Computed values

compound & system & method & remark & result \\
\hline
N at the Σ9 symmetric tilt GB in fcc Cu with boundary plane (221) and tilt axis [1-10] & solute in interstitial positions, 5.21 per nm² of boundary area & PBEsol + Landauer transport & the same calculation in r2SCAN missed its lab check on pure metals' clean boundaries & added area-specific resistance vs. the undoped boundary 0.527 fΩ m²; specific resistance 0.772 fΩ m²; 1 − T̄ (T̄ = mean electron transmission probability) 46.8 %; ballistic Landauer conductance per unit area 0.6067 ×10¹⁵ S/m² \\
Cu solute at the (10-11)[1-210] STGB in hcp Ru & replacing Ru, 7.6 solute atoms per nm² & PBEsol + Landauer transport & the same calculation in r2SCAN missed its lab check on pure metals' clean boundaries; may not be converged & added area-specific resistance vs. the undoped boundary 0.127 fΩ m²; specific resistance 0.411 fΩ m²; 1 − T̄ (T̄ = mean electron transmission probability) 39.9 %; ballistic Landauer conductance per unit area 0.9716 ×10¹⁵ S/m² \\
bcc Mo asymmetric Σ75 (3 -4 0)/(2 -11 10) GB, 52.2° misorientation, with interstitial S & ML-potential energy ranking 3 of 93 (1 = lowest energy), solute loading 0.67 atoms per nm² & LAK + Landauer transport & the same calculation in r2SCAN missed its lab check on pure metals' clean boundaries & added area-specific resistance vs. the undoped boundary 0.041 fΩ m²; specific resistance 1.04 fΩ m²; mean reflection coefficient for electrons arriving from the (3 -4 0) grain 54.5 %; mean reflection coefficient for electrons arriving from the (2 -11 10) grain 53.8 %; ballistic Landauer conductance per unit area 0.5208 ×10¹⁵ S/m² \\
C interstitial at the Σ3 (111)[1-10] symmetric tilt grain boundary of CsCl-type RuAl & GB solute coverage = 3.24 atoms nm⁻² & LAK + Landauer transport & the same calculation in r2SCAN missed its lab check on pure metals' clean boundaries; the solute hardly binds there; the solute's site lies off the boundary plane; the functionals differ widely on the added resistance; may not be converged & added area-specific resistance vs. the undoped boundary 0.090 fΩ m²; specific resistance 1.62 fΩ m²; 1 − T̄ (T̄ = mean electron transmission probability) 69.2 %; ballistic Landauer conductance per unit area 0.4273 ×10¹⁵ S/m² \\
H at the Σ5 (001) twist grain boundary in fcc Rh & interstitial, 2.77 solute atoms per nm² & r²SCAN + Landauer transport & this method missed its lab check on pure metals' clean boundaries; may not be converged & added area-specific resistance vs. the undoped boundary 0.019 fΩ m²; specific resistance 0.418 fΩ m²; 1 − T̄ (T̄ = mean electron transmission probability) 49.8 %; ballistic Landauer conductance per unit area 1.194 ×10¹⁵ S/m² \\
Mn at the Σ7 (321)[-111] symmetric tilt grain boundary in fcc Ir & substituting for Ir, 3.62 solute atoms per nm² & LDA + Landauer transport & the same calculation in r2SCAN missed its lab check on pure metals' clean boundaries; what a magnetic solute adds depends strongly on the functional; may not be converged & added area-specific resistance vs. the undoped boundary 0.1 fΩ m²; specific resistance 0.814 fΩ m²; 1 − T̄ (T̄ = mean electron transmission probability) 62.2 %; ballistic Landauer conductance per unit area 0.7642 ×10¹⁵ S/m² \\
silicon replacing nickel at a Σ9 (221)/[1-10] symmetrical tilt grain boundary in NiAl with the CsCl structure & GB solute coverage = 4.06 atoms nm⁻² & PBEsol + Landauer transport & the same calculation in r2SCAN missed its lab check on pure metals' clean boundaries; a lower structure may exist; may not be converged & added area-specific resistance vs. the undoped boundary 0.010 fΩ m²; specific resistance 1.08 fΩ m²; 1 − T̄ (T̄ = mean electron transmission probability) 53.3 %; ballistic Landauer conductance per unit area 0.4962 ×10¹⁵ S/m² \\